Simulation summary

Formula, Symmetry, Functional, Remark, Result
Hg6S3Te2Se, P31m, GGA-PBE, doubtful, elastic constant C44 11.02 GPa; Poisson's ratio (Hill average) 0.367; longitudinal speed of sound in a polycrystal 2.789 km/s; transverse speed of sound in a polycrystal 1.278 km/s; elastic Debye temperature 136.9 K
Cu6GaGe, Pmm2, PET-OMAD-S (machine-learned potential), -, volume 12 Å³/atom